DFT results

We ran transition-state theory on r²SCAN+rVV10 on the reaction SiCl3CH3(g) → SiCl2CH3* + Cl* (dissociative adsorption) at two neighbouring atoms of a step's edge (bare C and bare C) on otherwise hydrogen-covered (0001) face of 4H-SiC with bilayer steps (lateral cell area of 2.62 nm²) (remark: this method missed its lab check on barriers; a spin crossing wasn't calculated; the saddle may be that of another motion) and found that its log₁₀ of the rate of crossing the barrier from the gas, per free site, in s⁻¹, at p = 1 Torr and T = 1100 °C is -3.9, its log₁₀ of the rate of crossing the barrier from the gas, per free site, in s⁻¹, at p = 1 Torr and T = 1350 °C is -3.2, its log₁₀ of the rate of crossing the barrier from the gas, per free site, in s⁻¹, at p = 1 Torr and T = 1600 °C is -2.6 and its log10 of the surface reaction rate constant in s⁻¹, starting from the adsorbed state, at 1100 °C is 5.5. We ran rev-vdW-DF2//r²SCAN+rVV10 on the etch step (*CH2)SiF2(CH3) + H2O(g) → *CH3 + SiF2(CH3)(OH)(g) (H2O breaking the last Si-C back bond) on α-cristobalite SiO2(101) with 4.9 single silanols per nm² (1.63 nm² cell) (remark: r2SCAN+rVV10 missed its lab check on barriers) and found that its E(TS) − E(adsorbed reactants) is 2.16 eV, its barrier height relative to the separated reactants is 1.53 eV and its reverse barrier height measured from the adsorbed product state is 2.57 eV. We ran r²SCAN with HSE06 band edges on Ta_{Ge} in zinc-blende GeSi (F4̄3m) and found that its lower limit of the stable charge states is -1 e. We ran PBE0-D3(BJ) on the gas-phase reaction AsH2(OMe) → AsH2 + OMe and found that its As-O bond distance to the departing ligand in the reactant complex is 1.784 Å, its total Wiberg-Mayer bond order to the leaving ligand is 0.84, its k_rel (relaxed force constant) of the bond undergoing dissociation is 355 N/m, its net Bader charge on the leaving group in the reactant is -0.59 e and its vertical electronic dissociation energy (unrelaxed fragments) is 285 kJ/mol. We ran HISS on a Si dangling bond (backed by three Si, a centre of the Pb family) near the interface of Si(110) covered by nitrided SiO₂ (1.0 Å from interface 2 on the Si side) (remark: one site in one model; the same calculation in HSE06 failed its lab check) and found that its effective correlation energy U_eff at charge state 0 is 1.12 eV. We ran HSE06+D3(BJ) on a Se vacancy with added H near the interface of amorphous HfO2 on monolayer WSe2 (interface 1, 1.6 Å deep in the monolayer WSe₂) (remark: one site in one model; one charge is only metastable; this method missed its lab check) and found that its Fermi level at the -2/-3 charge-state crossover, relative to the monolayer WSe₂ VBM is 2.29 eV. We ran LAK on r²SCAN geometries on an O atom (of a hydroxyl; neighbours Ga at 1.91 Å (which has 4 O), Zn at 2.01 Å (4 O), In at 2.41 Å (6 O); H at 0.996 Å; 1.0 Å from the defect) at interstitial H (charge +1; as a hydroxyl; nearest metals Zn at 2.4 Å, Ga at 2.5 Å, Ga at 2.5 Å, In at 2.6 Å and In at 3.0 Å) in reduced-density amorphous InGaZnO₄ (ρ = 5.53 g cm⁻³) (remark: such values missed their lab check; a learned potential made the glass) and found that its NQCC C_Q for ¹⁷O is -5.31 MHz and its EFG tensor asymmetry is 0.61. When CHCHCH/CoAl(110) with mixed Al/Co termination is calculated with rev-vdW-DF2, the shortest C–Al bond length between adsorbate and surface is 2.00 Å, the shortest C–Co bond length between adsorbate and surface is 2.05 Å, the longest C–H bond in the adsorbed species is 1.13 Å and the C–C bond length in the adsorbate is 1.43 Å. We ran rev-vdW-DF2 on the reaction 2 NiCp(NO)(g) + 10 Al(CH3)2Cl(g) → Ni2Al3(s) + 2 AlCp(g) + 5 Al(CH3)Cl2(g) + 2 HCN(g) + 2 CO(g) + 5 H2(g) + 11 CH3(g) (remark: this method missed its lab check, putting depositions too far uphill) and found that its reaction energy from total electronic energies is 21.81 eV, its ΔrG at 200 °C, pi = 1 bar for every gas is 10.93 eV, its ΔrG at 300 °C, pi = 1 bar for every gas is 9.09 eV and its ΔrG at 400 °C, pi = 1 bar for every gas is 7.25 eV. When an N atom (bonded to 2 C and Si) of gaseous (diethylamino)silane (SiH3(NEt2)) (isolated molecule) is calculated with r²SCAN ΔSCF on r²SCAN+rVV10 geometries, the N 1s core ionization energy (vacuum-level reference, calibrated using one measured peak) is 403.96 eV, the ΔEB(N 1s) relative to N bound to 3 H in NH₃(g) is -1.56 eV, the N 1s binding-energy shift excluding final-state relaxation, relative to N coordinated to 3 H in gaseous NH₃ is 0.15 eV and the N 1s BE shift due to final-state effects, referenced to N with 3 bonded H neighbors in NH₃ vapor is -1.71 eV. When the gas-phase dissociation SiMeEt⁻ → SiEt⁻ + CH3 is calculated with ωB97M-V//ωB97X-D3(BJ) (remark: not checked against measurements), the reaction energy for dissociation at 0 K is 2.85 eV. When N_{Si} in beta-trisilicon tetranitride (P6₃/m) (N↑ − N↓ equivalent to 1 μB at q = 0 and 0 μB at q = -1, higher-lying local minimum at q = -1) is calculated with DD-r²SCAN (remark: such values missed their lab check), the Franck–Condon relaxation energy in charge state 0 after a vertical transition from charge state -1 is 0.76 eV, the dimensionless Huang–Rhys coupling constant S for the defect relaxing in charge state 0 from its charge -1 geometry is 12, the effective mode energy in charge state 0, one-dimensional 0/-1 configuration coordinate is 55 meV, the Franck–Condon relaxation energy in charge state -1 after a vertical transition from charge state 0 is 0.71 eV, the dimensionless Huang–Rhys coupling constant S for the defect relaxing in charge state -1 from its charge 0 geometry is 12 and the effective mode energy in charge state -1, one-dimensional 0/-1 configuration coordinate is 51 meV.